DFT results

Calculations on FrInO2 in I-42d with r²SCAN yield an electron effective mass of 0.30 m_e.

With r²SCAN, we obtain for orthorhombic Cu2 S4 Si1 Sr1 in I222 an electron effective mass of 0.47 m_e.

With r²SCAN+U+rVV10, we obtain for Cs2MgMnCl6 in Fm-3m an electron effective mass of 0.41 m_e.

Calculations on tetragonal Cl2 Cs1 F2 Sc1 in P4/mmm with r²SCAN+rVV10 yield an electron effective mass of 2.70 m_e.